Computed values

bare Pd(111), surface Pd atom (bonded to 9 Pd, and to Si of the adsorbate; level with the adsorbate-free surface's top heavy atom; one of 2 alike) beside reacted SiH2I2 (split into SiH (on Pd), H (on Pd) and 2 × I (on Pd)), coverage 0.95 per nm²; r2SCAN on r2SCAN+rVV10 geometries (remark: other products may be lower); net Bader charge of the palladium atom in the ground state: -0.35 e; final-state partial charge on Pd from Bader analysis, including the charge of the core hole: -0.08 e
cubic RuTi [Pm-3m], ruthenium-site palladium; r2SCAN; QTAIM atomic charge q(Pd): -1.34 e; magnetic moment on the Pd atom: 0 μ_B; V_rel: 1.5 Å³; minimum Pd-Ti distance: 2.70 Å; minimum Pd-Ru distance: 3.06 Å
cubic niobium carbide [Fm-3m], interstitial palladium diffusion; r2SCAN; net atomic charge of Pd from Bader analysis, lowest-energy state: -0.85 e; local magnetic moment on Pd in the most stable configuration: 0 μ_B; relaxation volume Ω_rel of the lowest-energy state: 19.8 Å³; shortest Pd–C interatomic distance in the most stable configuration: 2.13 Å; shortest Pd–Nb interatomic distance in the most stable configuration: 2.47 Å
hexagonal osmium [P63/mmc], palladium substitutional; r2SCAN; QTAIM atomic charge q(Pd): -0.18 e; magnetic moment on the Pd atom: 0 μ_B; V_rel: 0.6 Å³; minimum Pd-Os distance: 2.70 Å